Task: estimate the DFT-HSE06 result for In2CdAg3Pd3Pt3 (space group Cmm2, No. 35).
Answer: ΔH_f -0.40 eV per atom

Task: estimate the vdW-DF2 result for Zn3Cu3Mg2 (space group Amm2, No. 38) (remark: doubtful: this method may have relaxed the cell to another structure than the given one).
Answer: ΔH_f -0.08 eV per atom

Task: estimate the vdW-DF result for MoTaHf2S4Se4 (space group C2/m, No. 12) (remark: not the ground state; doubtful: it includes the strain energy of another functional's geometry).
Answer: ΔH_f -1.14 eV per atom

Task: estimate the r²SCAN+D3(BJ) result for Sc4Ga3Si5 (space group Cm).
Answer: ΔH_f -0.50 eV per atom

Q: What does DFT-HSE06 give for Ag3Ru3MoW (space group Amm2, No. 38)?
A: The ΔH_f is 0.48 eV per atom.

Task: estimate the DFT (LDA) result for Pt2CuSi (space group C2/m, No. 12) (remark: doubtful: it includes the strain energy of another functional's geometry).
Answer: ΔH_f -0.45 eV per atom

Q: What does PBEsol+D3 give for GeCdSn2SbAs3 (space group Cm, No. 8) (remark: doubtful: it includes the strain energy of another functional's geometry)?
A: The ΔH_f is 0.08 eV per atom.

Q: What does LAK give for CaIr2SiSn (space group I4mm, No. 107)?
A: The ΔH_f is -0.70 eV per atom.

Task: estimate the BEEF-vdW result for ordered AlP0.6Sb0.4 (space group R3m, No. 160).
Answer: ΔH_f -0.37 eV per atom

Task: estimate the DFT-r2SCAN result for NaIrSe2 (space group R-3m).
Answer: ΔH_f -0.73 eV per atom

Task: estimate the PET-OMat-S (machine-learned potential) result for CuNb8 (space group I4/mmm, No. 139).
Answer: ΔH_f 0.04 eV per atom

Q: What does DFT-PBEsol give for La4Sr2BaO9 (space group R3, No. 146)?
A: The ΔH_f is -3.11 eV per atom.